DFT results

| Crystal | Symmetry | Case | Functional | Remark | Result |
|---|---|---|---|---|---|
| Te2Se | R3m, #160 | (0001) biaxial strain, ε∥ = +2.4%, ε⊥ = 0 | MN15 | - | calculated smallest direct gap 1.882 eV |
| CuAuMg6Zn4 | Imm2, #44 | - | DFT (r2SCAN) | - | volume 17.0 Å³/atom |
| Sr2HfPtO6 | C2/m | - | DFT-PBEsol | - | static dielectric constant 19.1 |
| LuSc5N6 | P-3m1, #164 | - | DFT (LDA) | - | calculated band gap 0.00 eV |
| SrSnTeO6 | P312 | - | vdW-DF2 | - | lowest optical phonon at the zone centre (negative if imaginary) 118.8 cm⁻¹ |
| Pt2CuAu | I4/mmm, #139 | in the unit cell of Pt2CuZn | DFT (r2SCAN) | - | calculated band gap 0.00 eV |
| B2PAs | I-42d, #122 | under biaxial strain of +0.8% in the (100) plane | DFT-PBEsol | - | lattice constant c 9.359 Å; density 4.169 g/cm³; mean distance to the nearest neighbour 1.995 Å; shortest distance from As to its first shell of neighbours 2.074 Å; longest distance from As to its first shell of neighbours 2.075 Å; strain normal to the (100) plane -0.399 % |
| TiSnPtSe6 | P3m1, #156 | - | mBEEF | doubtful: it includes the strain energy of another functional's geometry | formation energy -0.60 eV/atom |
| Cd3Ir2Ag | P4/mmm | - | rev-vdW-DF2 | - | calculated band gap 0.00 eV |
| MgS | P42/mnm, #136 | pressure: 2 GPa | hybrid DFT (HSE06) | - | calculated band gap 4.62 eV |
| CdHg2ZnTeS3 | Amm2, #38 | under +6.75% shear between [010] and [001] | DFT (r2SCAN) | without LO-TO splitting | highest zone-center phonon frequency 289 cm-1 |
| ScRhPt2 | P4/mmm, #123 | uniaxial [100] strain of +1% | OFR2 | - | volume 15.3 Å³/atom |
| SrAg2PbS4 | I-42m, #121 | - | hybrid DFT (HSE06) | - | lowest optical phonon at the zone centre (negative if imaginary) 53.55 cm⁻¹ |
| K2InBiI4Br2 | P1 | - | rev-vdW-DF2 | - | calculated band gap 1.49 eV |
| Cd3HgSTe3 | Pm, #6 | pressure: 1.5 GPa | DFT-PBEsol | without LO-TO splitting | highest zone-center phonon frequency 259 cm-1 |
| Ti3Cu4 | I4/mmm, #139 | [001] axis strained by +1%, remaining dimensions unchanged | DFT-PBEsol | - | lowest optical phonon at the zone centre (negative if imaginary) 114.7 cm⁻¹ |
| LuNbO4 | F-43m | - | PBEsol+D3(BJ)-ATM | without LO-TO splitting | highest zone-center phonon frequency 964 cm-1 |
| Ga2Al3As5 | Cm, #8 | uniaxial [100] strain of -1.6% | hybrid DFT (HSE06) | - | longest distance from Al to its first shell of neighbours 2.457 Å; mean transverse strain 0.331 % |
| GaBr2I | C2/m, #12 | - | PET-OMAD-S+D3(BJ) (machine-learned potential) | without LO-TO splitting | highest zone-center phonon frequency 305 cm-1 |
| Ga3AlAsSb3 | P3m1, #156 | uniaxial [11-20] strain of -1% | DFT (r2SCAN) | - | lowest optical phonon at the zone centre (negative if imaginary) 40.09 cm⁻¹ |
| Nb6RhGa | Pm-3, #200 | - | DFT-PBEsol | doubtful | electron-phonon coupling constant λ 1.461; electrons' mean free path at 300 K 1.179 nm |
| TaRh2 | P21/m, #11 | - | hybrid DFT (HSE06) | - | density of states within about 0.4 eV of the Fermi level 0.452 states/eV per atom |
| Ru3Pt | Pm-3m, #221 | - | PET-OMAD-S (machine-learned potential) | - | bulk modulus 309 GPa |
| HfAuGa | F-43m, #216 | under biaxial strain of +2% in the (001) plane | TM | - | energy relative to the unstrained cell 7.521 meV/atom; mean in-plane stress, positive in tension 3.334 GPa |